crystal; system; method; remark; result
amorphous In-Ga-Zn oxide (In:Ga:Zn = 10:1:1); "In atom (neighbours O at 2.06, 2.12, 2.13, 2.17 and 2.51 Å; nearest metal In at 3.12 Å; 2.24 Å from the defect) at an O vacancy (charge +2; the missing O was bonded to 4 In; nearest metals In at 2.2 Å, In at 2.5 Å, In at 2.6 Å, In at 2.6 Å and In at 3.7 Å)"; HSE06 on r2SCAN geometries; "such values missed their lab check, which had only other elements; a learned potential made the glass"; "C_Q (e²qQ/h) of ¹¹⁵In 213 MHz; η (EFG) 0.48"
amorphous InGaO_x (In/Ga = 3/1); In atom (bonded to 6 O at 2.13 to 2.38 Å), sample 1, generated by quenching, no defect introduced; LAK on r2SCAN geometries; "such values missed their lab check, which had only other elements; a learned potential made the glass"; C_Q (e²qQ/h) of ¹¹⁵In -226 MHz
low-density a-InGaZnO4 model with ρ = 5.53 g·cm⁻³; "In atom (bonded to 5 O and 1 H; to 5 O without the defect; 2.07 Å from the defect) at an O vacancy holding one H (charge +1; as H on metal; the missing O was bonded to 3 In and 1 Ga; nearest metals Ga at 1.9 Å, In at 2.2 Å, In at 2.4 Å, In at 2.6 Å and Zn at 3.3 Å)"; LAK on r2SCAN geometries; "such values missed their lab check, which had only other elements; a learned potential made the glass; includes a lasting rearrangement of the glass; the sign means little, as η is near 1"; C_Q (e²qQ/h) of ¹¹⁵In 246 MHz
amorphous phase of In-Ga-Zn-O with 3:1:2 cation stoichiometry; In atom (bonded to 6 O at 2.14 to 2.27 Å), sample 1, generated by quenching, no defect introduced; r2SCAN with semicore states; "such values missed their lab check, which had only other elements; a learned potential made the glass"; C_Q (e²qQ/h) of ¹¹⁵In 124 MHz
amorphous phase of In-Ga-Zn-O with 2:1:1 cation stoichiometry; "In atom (bonded to 6 O; 3.79 Å from the defect) at an O vacancy holding two H (charge 0; as two H on metals; the missing O was bonded to 2 Ga and 1 Zn; nearest metals Ga at 1.9 Å, Zn at 1.9 Å, Ga at 2.2 Å, Ga at 2.8 Å and In at 3.6 Å)"; HSE06 on r2SCAN geometries; "such values missed their lab check, which had only other elements; a learned potential made the glass; includes a lasting rearrangement of the glass; the sign means little, as η is near 1"; C_Q (e²qQ/h) of ¹¹⁵In -128 MHz
amorphous InGaO_x (In/Ga = 1/1); "In atom (bonded to 5 O; 2.94 Å from the defect) at interstitial H (charge -1; as a hydroxyl; nearest metals Ga at 2.4 Å, Ga at 2.4 Å, Ga at 2.6 Å, In at 2.9 Å and In at 3.1 Å)"; LAK on r2SCAN geometries; "such values missed their lab check, which had only other elements; a learned potential made the glass; it may ionize in a larger cell; metals trap two of the electrons, and in HSE06 such forms are almost never as stable as charge +1; includes a lasting rearrangement of the glass"; C_Q (e²qQ/h) of ¹¹⁵In -344 MHz
amorphous In-Ga-Zn oxide (In:Ga:Zn = 3:2:1); In atom (bonded to 6 O at 2.13 to 2.29 Å), defect-free, quenched sample 2; LAK on r2SCAN geometries; "such values missed their lab check, which had only other elements; a learned potential made the glass"; C_Q (e²qQ/h) of ¹¹⁵In 139 MHz
amorphous phase of In-Ga-Zn-O with 2:1:2 cation stoichiometry; In atom (bonded to 6 O at 2.09 to 2.31 Å), sample 1, generated by quenching, no defect introduced; LAK on r2SCAN geometries; "such values missed their lab check, which had only other elements; a learned potential made the glass"; C_Q (e²qQ/h) of ¹¹⁵In 168 MHz
amorphous In2O3; "In atom (bonded to 5 O; to 6 O without the defect; 3.43 Å from the defect) at an O vacancy holding two H (charge 0; as two H on metals; the missing O was bonded to 4 In; nearest metals In at 1.8 Å, In at 2.4 Å, In at 2.5 Å, In at 3.1 Å and In at 3.7 Å)"; HSE06 on r2SCAN geometries; "such values missed their lab check, which had only other elements; a learned potential made the glass"; C_Q (e²qQ/h) of ¹¹⁵In 188 MHz
amorphous phase of In-Ga-Zn-O with 2:1:3 cation stoichiometry; "In atom (bonded to 7 O; to 6 O without the defect; 3.96 Å from the defect) at interstitial H (charge -1; as a hydroxyl; nearest metals Zn at 2.4 Å, Ga at 2.5 Å, In at 2.7 Å, In at 2.7 Å and In at 2.7 Å)"; LAK on r2SCAN geometries; "such values missed their lab check, which had only other elements; a learned potential made the glass; metals trap two of the electrons, and in HSE06 such forms are almost never as stable as charge +1; includes a lasting rearrangement of the glass"; C_Q (e²qQ/h) of ¹¹⁵In -251 MHz
amorphous In-Ga-Zn oxide (In:Ga:Zn = 1:1:2); "In atom (bonded to 5 O; 2.55 Å from the defect) at an O vacancy (charge +2; the missing O was bonded to 2 In and 2 Zn; nearest metals Zn at 1.7 Å, In at 2.6 Å, Ga at 3.0 Å, Zn at 3.1 Å and Zn at 3.2 Å)"; LAK on r2SCAN geometries; "such values missed their lab check, which had only other elements; a learned potential made the glass; includes a lasting rearrangement of the glass"; C_Q (e²qQ/h) of ¹¹⁵In 120 MHz
amorphous phase of In-Ga-Zn-O with 4:2:3 cation stoichiometry; "In atom (bonded to 5 O; 3.45 Å from the defect) at an O vacancy (charge +2; the missing O was bonded to 2 In and 1 Ga; nearest metals In at 2.3 Å, In at 2.3 Å, Ga at 2.4 Å, Zn at 2.6 Å and Zn at 3.4 Å)"; LAK on r2SCAN geometries; "such values missed their lab check, which had only other elements; a learned potential made the glass"; C_Q (e²qQ/h) of ¹¹⁵In 234 MHz